Computed values

Q: What does DD-r2SCAN give for Li on Zn's site in InGaZnO4 in P2/m (with its cations ordered, net spin 2 μB at charge +1 and 1 μB at charge 0) (remark: from an extrapolated curve; such values missed their lab check)?
A: The relaxation energy in charge state +1, from the equilibrium geometry of charge state 0 is 1.04 eV and the S (q = +1, from the q = 0 geometry) is 30.

Q: What does HSE06-D3(BJ)//r2SCAN+rVV10 give for the reaction O-MoCl4* + HCOOH → O-MoCl3(O2CH)* + HCl (co-reactant's ligand exchange; following O-H* + MoCl5 → O-MoCl4* + HCl; the grafted Mo is bonded to one O of the surface) on α-cristobalite SiO2(101) with 4.9 single silanols per nm² (1.63 nm² cell) (remark: r2SCAN+rVV10 missed its lab check on barriers; a lower path may exist)?
A: The activation energy from the adsorbed state is 0.93 eV, the transition-state energy relative to the separated reactants is 0.12 eV and the Ea,rev (from adsorbed products) is 0.17 eV.